formula; case; theory; remark; result
N(CH3)4⁺-assisted Ge–Si cleavage by aqueous OH⁻ in the GeH(SiH3)2-SiH3 model of SiGe; with 3 extra waters treated explicitly, 1 mol L⁻¹ preassembled etchant, direct pathway involving no adduct; r²SCAN-D4/SMD//B3LYP-D4; this method missed its lab check; "reactant-complex free energy at 25 °C, referenced to the free reactants 29.8 kJ/mol; free energy of activation for the first step (Ge–O bond formation with Ge–Si bond scission and H transfer) measured from the separated reactants at 25 °C 119.3 kJ/mol; free energy at 25 °C of the bond-cleaved intermediate with a new group on the centre, relative to the isolated reactants 114.0 kJ/mol; free energy of the hydrogen-transfer transition state TS2 with respect to the isolated reactants at 25 °C 109.9 kJ/mol; Gibbs free energy of the product complex relative to the separated reactants at 25 °C 33.5 kJ/mol"
the aqueous cleavage of the Si-O bond of Si(CH3)(OH)2-OSiH3 (a cluster model of a low-k organosilicate) by acid hydrolysis with H3O⁺; 1 further explicit water, etchant at 1 mol/L, associative path; LC-ωPBE-D3(BJ)/SMD//B3LYP-D4; "this method missed its lab check; with so few waters the separated reactants lie too high, so the etchant seems too reactive"; "reactant-complex free energy at 25 °C, referenced to the free reactants 21.1 kJ/mol; Gibbs free energy of the first transition state (Si-O bond formation and H transfer) relative to the separated reactants at 25 °C 77.4 kJ/mol; Gibbs energy of the addition intermediate at 25 °C measured from the isolated reactants 76.8 kJ/mol; ΔG‡ of the second TS (Si–O scission with H transfer, 25 °C) measured from the separated reactants 81.0 kJ/mol; Gibbs free energy of the product complex relative to the separated reactants at 25 °C 45.3 kJ/mol"